Simulation summary

SrBiGaO5 [C2/c]
functional: r2SCAN
remark: elastically unstable
elastic constant (C46): 34.3 GPa

Sc3Zr2Cu3 [Immm]
functional: r2SCAN
elastic constant (C44): 30.2 GPa
elastic constant (C55): 46.6 GPa
elastic constant (C66): 45.1 GPa

Hf6In2N [Fm-3m]
functional: r2SCAN
elastic constant (C11): 165 GPa
elastic constant (C12): 119 GPa
elastic constant (C44): 72.9 GPa

SrNi2Sn [R-3m]
functional: r2SCAN
elastic constant (C11): 169 GPa
elastic constant (C12): 78.2 GPa
elastic constant (C13): 21.0 GPa
elastic constant (C33): 94.9 GPa
elastic constant (C44): 16.0 GPa
elastic constant (C14): -2.5 GPa

SnBiP [C2/m]
functional: r2SCAN+rVV10
elastic constant (C46): 9.7 GPa

LaMg2Ni [Cmcm]
functional: r2SCAN
elastic constant (C44): 34.8 GPa
elastic constant (C55): 48.9 GPa
elastic constant (C66): 6.1 GPa

CoTi2O5 [Cmcm]
functional: r2SCAN+U
elastic constant (C44): 69.6 GPa
elastic constant (C55): 69.3 GPa
elastic constant (C66): 53.2 GPa

LaInAl [Immm]
functional: r2SCAN
elastic constant (C11): 140 GPa
elastic constant (C12): 31.3 GPa
elastic constant (C13): 42.0 GPa
elastic constant (C22): 75.5 GPa
elastic constant (C23): 32.4 GPa
elastic constant (C33): 141 GPa

Zn3Al13 [Amm2]
functional: r2SCAN
elastic constant (C11): 138 GPa
elastic constant (C12): 60.4 GPa
elastic constant (C13): 63.2 GPa
elastic constant (C22): 140 GPa
elastic constant (C23): 74.2 GPa
elastic constant (C33): 142 GPa

C2H4Ba2F2O6S2 [P21/c]
functional: r2SCAN+rVV10
elastic constant (C11): 61.4 GPa
elastic constant (C12): 35.2 GPa
elastic constant (C13): 36.0 GPa
elastic constant (C22): 55.1 GPa
elastic constant (C23): 28.7 GPa
elastic constant (C33): 79.7 GPa

AgCuPO4 [I-4]
functional: r2SCAN
elastic constant (C11): 198 GPa
elastic constant (C12): 90.8 GPa
elastic constant (C13): 57.4 GPa
elastic constant (C33): 52.5 GPa
elastic constant (C44): 24.5 GPa
elastic constant (C66): 39.0 GPa

BaMnB2O5 [P21/c]
functional: r2SCAN+U
elastic constant (C46): 2.7 GPa